* 4-coordinated vacancy neighboring a pair of dopant atoms in Ti-doped ZrO2 for Δμ(O) = −2.45 eV: HSE (remark: Fermi level 2 eV below the conduction edge) defect formation energy 2.99 eV
* threefold vacancy beside La in polar HfO2 at Δμ(O) = −4 eV: VASP (HSE06 single points, Freysoldt) (remark: Fermi level 2 eV below the conduction edge) defect formation energy 2.28 eV
* four-coordinate Cl with Ti and Si neighbors in Y2O3 (Δμ(O) = −4 eV): our DFT code (r2SCAN, Freysoldt) (remark: Fermi level 2 eV below the conduction edge) defect formation energy 1.46 eV